- Ni₅Al₃ (Cmmm, orthorhombic), 0.2 at.% Ni excess, a < b: r2SCAN + dilute-defect thermodynamics (remark: this method missed its lab check on diffusion in compounds; a lower form of the defect may exist) effective activation energy at 300 °C of diffusion by the Ni antisite-vacancy pair, formation plus migration (along c) 2.90 eV